* intermetallic MgPd6In8 (R-3, No. 148): r²SCAN magnesium electric field gradient (V_zz) 2.46 ×10²¹ V/m², Mg-site field-gradient asymmetry parameter 0.00, abs(C_Q) for Mg 11.9 MHz, highest ν_NQR(Mg) 3.56 MHz, palladium electric field gradient (V_zz) -1.98 ×10²¹ V/m², Pd-site field-gradient asymmetry parameter 0.53